Calculated properties

r²SCAN+rVV10 run on cubic Cu (110) with an orthorhombic CaTi₂O₄ (001) overlayer, fit 4 finished: work of separation = 1.69 J/m², shortest distance across = 2.63 Å, contact potential = -1.75 eV
HSE06+SOC run on Zn₀.₁₂₅Cd₀.₈₇₅Te–Hg₀.₄₃₇₅Mg₀.₅₆₂₅Te heterointerface (substrate: Zn₀.₂₅Cd₀.₇₅Te(001)) finished: electron barrier from the first layer into the second = -0.113 eV, hole barrier from the first layer into the second = 0.139 eV, calculated first layer's gap = 1.30 eV, calculated second layer's gap = 1.33 eV